Calculated properties

## fluorinated monoclinic HfO2(001) with 7.6 bridging F/nm², after adsorption of 3.8 HF/nm², surface area of 1.05 nm² per cell
r2SCAN+rVV10 results
remark: the starting surface has a lower form
mean Bader charge (added H bonded to 1 O): 0.66 e
mean H-O bond length (added H bonded to 1 O): 0.969 Å

## hydroxylated α-Al2O3(0001) (15.3 nm⁻² bridging OH) with 0.7 nm⁻² adsorbed HCl, surface area of 1.37 nm² per cell
r2SCAN+rVV10 results
mean Bader charge (added H bonded to 1 O): 0.60 e
mean H-O bond length (added H bonded to 1 O): 1.064 Å

## OH-terminated a-SiO2 with 0.7 HF/nm² adsorbed (rearranged structure), surface area of 1.45 nm² per cell
r2SCAN+rVV10 results
remark: a rebuilt layer, which a real surface needn't reach; one patch of a glass that a learned potential made
mean Bader charge (added F bonded to 1 Si): -0.87 e
mean F-Si bond length (added F bonded to 1 Si): 1.581 Å

## HCl adsorbed on clean Ge(100)-p(2×2) with tilted dimers, 6.3 molecules nm⁻², surface area of 1.28 nm² per cell
r2SCAN+rVV10 results
remark: a rebuilt layer, which a real surface needn't reach
mean Bader charge (added H bonded to 1 Ge): -0.27 e
mean H-Ge bond length (added H bonded to 1 Ge): 1.524 Å